Zn3Ag3Au3Zr2Hf [Imm2, No. 44] by r2SCAN -> density 11.62 g/cm³, average nearest-neighbor distance 2.819 Å, length of lattice vector a 4.623 Å, cell length b 13.87 Å, lattice constant c 6.561 Å, average distance d_avg from Hf to the 8 nearest atoms 2.812 Å
Be4Cd2SOTe4 [C2, No. 5] by r2SCAN -> density 5.119 g/cm³, average nearest-neighbor distance 2.222 Å, length of lattice vector a 5.646 Å, cell length b 16.73 Å, lattice constant c 5.625 Å, β (conventional cell) 90.07 deg
L12 Fe3Ge, biaxially strained by -1.6% in the (001) plane by r2SCAN -> density 8.201 g/cm³, average nearest-neighbor distance 2.551 Å, minimum distance from Fe to its nearest neighbors 2.551 Å, first-shell Fe bond distance (max.) 2.597 Å, relative change in the (001) interplanar spacing 1.943 %
Pt2Si [Fm-3m] by r2SCAN -> density 15.04 g/cm³, average nearest-neighbor distance 2.466 Å, length of lattice vector a 5.695 Å, ⟨dNN⟩ (Pt site, 4-fold coordination) 2.466 Å; vs experimental value: Pt2Si (α, ZrH2 type, I4/mmm): density 15.196 g/cm³ (at 34 at.% Si, X-ray density)
B5As2P3 [R3m, No. 160] by r2SCAN -> density 3.954 g/cm³, average nearest-neighbor distance 1.984 Å, length of lattice vector a 3.279 Å, lattice constant c 40.16 Å, ⟨dNN⟩ (B site, 4-fold coordination) 2.008 Å
Co4FeGe3 [P4/mmm, No. 123] by PBEsol (remark: doubtful) -> density 9.045 g/cm³
Ga5PAs3Sb [R3m, No. 160] by r2SCAN -> density 5.152 g/cm³, average nearest-neighbor distance 2.445 Å, length of lattice vector a 4.044 Å, lattice constant c 49.57 Å, ⟨dNN⟩ (Ga site, 4-fold coordination) 2.479 Å
CdInYLa [F-43m, No. 216] by r2SCAN -> density 6.606 g/cm³, average nearest-neighbor distance 3.337 Å, length of lattice vector a 7.705 Å, ⟨dNN⟩ (Cd site, 8-fold coordination) 3.337 Å
NbRhCo2Ni2 [Imm2] by r2SCAN -> density 9.772 g/cm³, average nearest-neighbor distance 2.453 Å, length of lattice vector a 4.611 Å, cell length b 4.738 Å, lattice constant c 6.706 Å, average distance d_avg from Ni to the 6 nearest atoms 2.359 Å
BaEu4Li [P4/mmm] by PBEsol -> density 5.446 g/cm³, average nearest-neighbor distance 3.596 Å, length of lattice vector a 3.915 Å, lattice constant c 14.96 Å, ⟨dNN⟩ (Li site, 12-fold coordination) 3.570 Å
NaAlP2Se3S3 [P1] by HSE06+D3 -> density 3.230 g/cm³, average nearest-neighbor distance 2.199 Å, length of lattice vector a 6.217 Å, cell length b 6.233 Å, lattice constant c 7.059 Å, nearest-neighbor distance averaged over Se atoms 2.191 Å
zinc-blende cadmium selenide, -3% strain applied along the [110] axis by HSE06 -> density 5.539 g/cm³, average nearest-neighbor distance 2.649 Å, minimum distance from Cd to its nearest neighbors 2.649 Å, first-shell Cd bond distance (max.) 2.656 Å, strain averaged over the two transverse directions 1.015 %; vs experimental value: unstrained CdSe (zincblende, F-43m): density 5.74 g/cm³ (300 K)